Calculations on a substitutional Ta impurity at the Mg site (Ta_Mg) in geikielite (magnesium metatitanate) (space group No. 148) (on 1 of 14 sublattice sites) with r2SCAN+rVV10 yield an energy of substitution of 2.78 eV.

Calculations on a substitutional La impurity at the Ce site (La_Ce) in tetragonal CeFe2P2 (space group No. 139) (on 1 of 5 sublattice sites) with HSE06 (remark: doubtful: it includes the strain energy of another functional's geometry) yield an energy of substitution of 0.63 eV.

With HSE06, we obtain for a substitutional Mg impurity at the Zn site (Mg_Zn) in antiperovskite Ni3ZnC (on 1 of 8 sublattice sites) (remark: doubtful: it includes the strain energy of another functional's geometry) an energy of substitution of -0.69 eV.

Calculations on a substitutional Pb impurity at the Mo site (Pb_Mo) in tetragonal MoPd6Al (space group No. 123) (on 1 of 4 sublattice sites) with MACE-MPA-0 (machine-learned potential) yield an energy of substitution of -0.71 eV.

Calculations on a substitutional Pt impurity at the Rh site (Pt_Rh) (site 1 of 2) in cubic Ti6Rh7Al16 (space group No. 225) (on 1 of 7 sublattice sites) with LDA yield an energy of substitution of -0.47 eV.

With SevenNet-0 (machine-learned potential), we obtain for Lu substituting for Ho in HoNi4Au (space group F-43m) (1 in 4) an energy of substitution of -0.09 eV.

With MACE-MPA-0 (machine-learned potential), we obtain for a substitutional As impurity at the S site (As_S) (site 2 of 6) in triclinic AgP2BiS6 (space group No. 2) (on 1 of 24 sublattice sites) an energy of substitution of 0.94 eV.

With optB86b-vdW, we obtain for In substituting for Cd (site 3 of 6) in Cd3SSe2 (space group P3m1) (1 in 18) (remark: doubtful: it includes the strain energy of another functional's geometry) an energy of substitution of 0.69 eV.